Simulation summary

Calculations on a C atom (in CH3; bonded to 3 H, and to Si of the surface) of reacted InMe3 (split into CH3In (on Ge and Si), CH3 (on Ge) and CH3 (on Si)) on clean Si0.5Ge0.5(100)-p(2×2) with buckled dimers (coverage 0.82 per nm²) with r2SCAN on r2SCAN+rVV10 geometries (remark: one random arrangement of the alloy; other products may be lower) yield an atoms-in-molecules (AIM) charge on C in the ground state of -0.69 e, a Bader atomic charge q(C) in the core-hole final state, hole charge counted of -1.35 e and a Bader electrons gained by the adsorbate upon core-hole creation (overestimates the charge transfer) of 0.22. With r2SCAN on r2SCAN+rVV10 geometries, we obtain for a C atom (in C2H5Ga; bonded to 3 H and C) of reacted GaEt3 (split into C2H5Ga (on Ir) and 2 × C2H5 (on Ir)) on clean Ir(111) surface (coverage 0.98 per nm²) (remark: other products may be lower; a charge-transfer final state, so the main line may lie higher) a Bader atomic charge q(C) in the core-hole final state, hole charge counted of -1.09 e and a Bader electrons gained by the adsorbate upon core-hole creation (overestimates the charge transfer) of 0.66. Calculations on a C atom (in C4H10Ga; bonded to 3 H and C; 3.0 Å above the adsorbate-free surface's top heavy atom) of reacted GaEt3 (split into C4H10Ga (on O) and C2H5 (on Ga)) on bare β-Ga2O3(010) (coverage 0.73 per nm²) with r2SCAN on r2SCAN+rVV10 geometries (remark: the surface is metastable, as it has a lower form; other products may be lower) yield an atoms-in-molecules (AIM) charge on C in the ground state of 0.04 e, a Bader atomic charge q(C) in the core-hole final state, hole charge counted of -1.11 e and a Bader electrons gained by the adsorbate upon core-hole creation (overestimates the charge transfer) of 0.15. Calculations on a C atom (bonded to 3 H and C; 2.7 Å above the adsorbate-free surface's top heavy atom) of intact adsorbed W(NtBu)2(NMe2)2 on bare C54-phase TiSi2(001) (coverage 0.64 per nm²) with r2SCAN on r2SCAN+rVV10 geometries (remark: the thin slab distorts; the surface is metastable, as it has a lower form; partly dissociated, with a bond stretched by over 18%; a bond of the surface opens) yield an atoms-in-molecules (AIM) charge on C in the ground state of -0.06 e, a Bader atomic charge q(C) in the core-hole final state, hole charge counted of -1.11 e and a Bader electrons gained by the adsorbate upon core-hole creation (overestimates the charge transfer) of 0.53. With r2SCAN on r2SCAN+rVV10 geometries, we obtain for a C atom (in C5HF6O2; bonded to O and 2 C, and to N of the surface; one of 2 alike) of reacted hexafluoroacetylacetone (enol) (split into C5HF6O2 (on N and Si) and H (on N)) on clean β-Si3N4(0001) surface (coverage 0.67 per nm²) (remark: the surface is metastable, as it has a lower form; other products may be lower) an atoms-in-molecules (AIM) charge on C in the ground state of 0.88 e, a Bader atomic charge q(C) in the core-hole final state, hole charge counted of -0.15 e, a Bader electrons gained by the adsorbate upon core-hole creation (overestimates the charge transfer) of 0.73 and a CLS_max − CLS_min for C 1s over like atoms (initial state) of 0.07 eV. With r2SCAN on r2SCAN+rVV10 geometries, we obtain for a C atom (bonded to 3 H and C) of intact adsorbed acetic acid on OH-terminated amorphous Ta2O5 (4.7 OH nm⁻²) (coverage 0.79 per nm²) (remark: one small patch, and a learned potential made the glass; the surface is metastable, as it has a lower form; at best metastable, as a reacted form is lower) an atoms-in-molecules (AIM) charge on C in the ground state of -0.04 e, a Bader atomic charge q(C) in the core-hole final state, hole charge counted of -1.12 e and a Bader electrons gained by the adsorbate upon core-hole creation (overestimates the charge transfer) of 0.11. With r2SCAN on r2SCAN+rVV10 geometries, we obtain for a C atom (bonded to 3 H and O; one of 3 alike) of intact adsorbed Si(nPr)(OMe)3 on clean TiN(100) surface (coverage 0.56 per nm²) an atoms-in-molecules (AIM) charge on C in the ground state of 0.50 e and a CLS_max − CLS_min for C 1s over like atoms (initial state) of 0.33 eV. Calculations on a C atom (in C5HF6O2; bonded to 3 F and C; one of 2 alike) of reacted hexafluoroacetylacetone (enol) (split into C5HF6O2 (on Ta) and H (on Ta)) on bare θ-TaN(0001), ending in Ta (coverage 1.12 per nm²) with r2SCAN on r2SCAN+rVV10 geometries (remark: the surface is metastable, as it has a lower form; other products may be lower) yield an atoms-in-molecules (AIM) charge on C in the ground state of 1.84 e, a Bader atomic charge q(C) in the core-hole final state, hole charge counted of 0.81 e and a Bader electrons gained by the adsorbate upon core-hole creation (overestimates the charge transfer) of 0.63.